The mean line of the regular Al atoms inside the electrode in a stack of monoclinic HfO2(001) between Ti3AlC(001) electrodes was studied in r²SCAN ΔSCF (remark: one small model of the interface), where its Fermi-level-referenced Al 2p binding energy (calibrated with one measured line) equals 72.07 eV.
An Al atom (bonded to 3 O at 1.82 to 1.95 Å and 4 W at 2.71 to 3.21 Å; 2.2 Å into the amorphous Al2O3 from the electrode's outer plane) in a stack of amorphous Al2O3 sandwiched between two W(110) electrodes was studied in LAK ΔSCF on r²SCAN geometries (remark: atoms' shifts narrowly missed their lab check; one small model of the interface; the stack has a lower, rebuilt form; the oxide's binding energies are probably too high), where its Fermi-level-referenced Al 2p binding energy (calibrated with one measured line) equals 73.60 eV.
Within LAK ΔSCF on r²SCAN geometries, an Al atom (bonded to 5 O at 1.74 to 2.14 Å; 5.4 Å into the amorphous Al2O3 from the electrode's outer plane) in a stack of amorphous Al2O3 film with TaN(001) top and bottom electrodes and 4.8 × 10¹⁴ cm⁻² of extra oxygen (remark: atoms' shifts narrowly missed their lab check; one small model of the interface; the stack has a lower, rebuilt form; the oxide's binding energies are probably too high) is found to have a Fermi-level-referenced Al 2p binding energy (calibrated with one measured line) of 76.14 eV.
Within r²SCAN ΔSCF, an Al atom (bonded to 4 O at 1.79 to 1.82 Å; 2.7 Å into the amorphous Al2O3 from the electrode's outer plane) in a stack of amorphous Al2O3 layer between (001)-oriented TiN electrodes (remark: atoms' shifts narrowly missed their lab check; one small model of the interface; the stack has a lower, rebuilt form; the oxide's binding energies are probably too high) is found to have a Fermi-level-referenced Al 2p binding energy (calibrated with one measured line) of 76.10 eV.